DFT results

According to LAK on r2SCAN geometries, diamond (Fd-3m) with In on 1.56% of the C sites (2.8×10²¹ cm⁻³) (periodic array of neutral dopants, at the undoped r2SCAN lattice, no spin-orbit coupling) (remark: not checked against measurements; the valence band edge is ill-defined) has a theoretical mean energy of the minority-spin In p level in the gap relative to the VBM of 0.91 eV, a theoretical lowest energy of the minority-spin In p-like state in the forbidden gap, measured from the valence-band maximum of 0.43 eV, a theoretical upper edge of the minority-spin In p in-gap level relative to the VBM of 1.18 eV, a filling fraction of the minority-spin In p state in the bandgap of 76 % and an In projection of the minority-spin In p-like in-gap band of 28 %.